Computed values

When a neutral Mn vacancy in MnNi2Zn in P4/mmm (32-atom cell) is calculated with PBEsol (remark: doubtful: it relaxed to a cell whose proportions differ from the given one's by over 8%), the density of states within about 0.4 eV of the Fermi level is 0.472 states/eV per atom, the spin polarisation near the Fermi level is -2.15 %, the net spin moment of the cell is 32.87 μB and the largest spin moment on one atom is 3.471 μB.
When a neutral Se vacancy (VSe) (site 3 of 3) in Sc6 Se5 Sn1 in C2/m, No. 12 (36-atom supercell) is calculated with PBEsol, the density of states within about 0.4 eV of the Fermi level is 0.520 states/eV per atom.
We ran LDA on Sb substituting for Te (site 1 of 4) in ZrSeTe in Cm (1 in 12) and found that its density of states within about 0.4 eV of the Fermi level is 0.273 states/eV per atom.
When Cu substituting for Ni (next to 3 Sb) in La2Ni2SbP in P-6m2 (1 in 8) is calculated with PBEsol, the density of states within about 0.4 eV of the Fermi level is 0.626 states/eV per atom.
We ran v2-sregTM on Au3 Pt1 in Pmmm, No. 47 and found that its density of states within about 0.4 eV of the Fermi level is 0.409 states/eV per atom.
When Ni-site W (WNi) (site 1 of 2) in T′-La438 (1 out of 6) is calculated with PBEsol, the density of states within about 0.4 eV of the Fermi level is 0.284 states/eV per atom, the spin polarisation near the Fermi level is -23.22 % and the net spin moment of the cell is 1.742 μB.
When ordered ScTe0.5Se0.5 in R-3m, No. 166 is calculated with r2SCAN+rVV10, the density of states within about 0.4 eV of the Fermi level is 0.563 states/eV per atom.
We ran optB88-vdW on a neutral Mg vacancy (VMg) (4-fold site) in Al4 Mg5 Zn4 in P-1, No. 2 (26-atom supercell) and found that its density of states within about 0.4 eV of the Fermi level is 0.377 states/eV per atom.
We ran r2SCAN+SOC on P substituting for Bi in Y3Bi2S in P-3m1 (1 in 8) and found that its density of states within about 0.4 eV of the Fermi level is 0.310 states/eV per atom.
We ran PBEsol on C-site B (BC) in C1 Mo2 Pt1 in P-3m1, No. 164 (1 out of 9) and found that its density of states within about 0.4 eV of the Fermi level is 0.690 states/eV per atom.
We ran PBEsol on neutral antisite Li on the Nb sublattice (LiNb) (site 3 of 3) in Li1 Nb4 O6 in Pmmm, No. 47 (33-atom supercell) (remark: doubtful: the average over energy may be far from the value at the Fermi level itself, and can even change the other way) and found that its density of states within about 0.4 eV of the Fermi level is 0.213 states/eV per atom.
When Nb-site vanadium in Nb2 O7 Sr3 in I4/mmm, No. 139 (1 out of 4) is calculated with HSE06, the density of states within about 0.4 eV of the Fermi level is 0.096 states/eV per atom, the spin polarisation near the Fermi level is -13.20 %, the net spin moment of the cell is 3.167 μB and the largest spin moment on one atom is 2.136 μB.
When Ga5 Pd1 Sc3 in P31m, No. 157 is calculated with LDA, the density of states within about 0.4 eV of the Fermi level is 0.306 states/eV per atom.
When a neutral S vacancy (VS) (site 2 of 3) in S3 Se1 Sn1 Ta1 in P3m1, No. 156 (24-atom supercell) is calculated with OFR2 (remark: doubtful), the density of states within about 0.4 eV of the Fermi level is 0.307 states/eV per atom.
When Pd5 Ti3 in P4/mmm, No. 123 is calculated with PBEsol, the density of states within about 0.4 eV of the Fermi level is 0.766 states/eV per atom.
When Co1 Zr2 in I4/mcm, No. 140 is calculated with HSE06, the density of states within about 0.4 eV of the Fermi level is 0.724 states/eV per atom.
We ran PBEsol on a neutral Y vacancy (site 1 of 2) in Y6InTe5 in C2/m (36-atom cell) and found that its density of states within about 0.4 eV of the Fermi level is 0.391 states/eV per atom.
When neutral antisite Se on the Pd sublattice (SePd) in Pd2 Se3 in R-3c, No. 167 (30-atom supercell) is calculated with PBEsol, the density of states within about 0.4 eV of the Fermi level is 0.516 states/eV per atom.
When Al3 Zn4 in P6_3/m, No. 176 is calculated with LDA, the density of states within about 0.4 eV of the Fermi level is 0.352 states/eV per atom.
We ran r2SCAN+D3(BJ) on a neutral N vacancy (VN) in Hf1 N1 Zr2 in Cmc2_1, No. 36 (32-atom supercell) and found that its density of states within about 0.4 eV of the Fermi level is 0.639 states/eV per atom.
When Zr-site Bi (BiZr) in N3 Ti2 Zr1 in P-3m1, No. 164 (1 out of 8) is calculated with optB88-vdW, the density of states within about 0.4 eV of the Fermi level is 0.407 states/eV per atom.
When Hf2ZrZnP in Cmc21 is calculated with GAM (remark: doubtful: it relaxed to a cell whose proportions differ from the given one's by over 8%), the density of states within about 0.4 eV of the Fermi level is 0.672 states/eV per atom and the energy of mixing from Zr3ZnP and Hf3ZnP in the Cmcm structure is 4.393 meV/atom.
When B4 Fe7 Ni1 in Amm2, No. 38 is calculated with r²SCAN, the density of states within about 0.4 eV of the Fermi level is 0.467 states/eV per atom, the spin polarisation near the Fermi level is -46.39 % and the largest spin moment on one atom is 2.658 μB.
When a neutral Lu vacancy (VLu) (4-fold site) in Ga3 Lu5 O1 in Fmmm, No. 69 (36-atom supercell) is calculated with r2SCAN+rVV10, the density of states within about 0.4 eV of the Fermi level is 0.450 states/eV per atom.
We ran r²SCAN on Ni-site Zn (ZnNi) (12-fold site) in As2 Ni7 Te1 in I4/mmm, No. 139 (7.14% Zn doping) and found that its density of states within about 0.4 eV of the Fermi level is 0.705 states/eV per atom.
When a neutral interstitial C atom (C_i) in Ge1 Ir1 Ti1 in P-6m2, No. 187 (36-atom supercell) is calculated with HSE06, the density of states within about 0.4 eV of the Fermi level is 0.430 states/eV per atom.
When W substituting for Ta (next to 5 As, 3 P and 3 Ta) in Ta3MoAs4P4 in Cm (1 in 9) is calculated with r²SCAN, the density of states within about 0.4 eV of the Fermi level is 0.332 states/eV per atom.
When a neutral Se interstitial in CuGeAsSe in R3m (28-atom cell) is calculated with optPBE-vdW, the density of states within about 0.4 eV of the Fermi level is 0.313 states/eV per atom.
When O-site S (SO) (site 2 of 4) in Cu1 Ga2 In1 O4 in P-1, No. 2 (1 out of 16) is calculated with r²SCAN, the density of states within about 0.4 eV of the Fermi level is 0.078 states/eV per atom.
When Y-site Ti (TiY) in B1 Pd4 Pt2 Y2 in I4/mmm, No. 139 (25% Ti doping) is calculated with HISS, the density of states within about 0.4 eV of the Fermi level is 0.249 states/eV per atom, the spin polarisation near the Fermi level is 5.36 %, the net spin moment of the cell is 2.082 μB and the largest spin moment on one atom is 1.516 μB.
When Ag1 Ba8 Rh3 in R-3m, No. 166 is calculated with r2SCAN+SOC, the density of states within about 0.4 eV of the Fermi level is 0.617 states/eV per atom.
When La2CoSi in R3m is calculated with r²SCAN, the density of states within about 0.4 eV of the Fermi level is 1.060 states/eV per atom.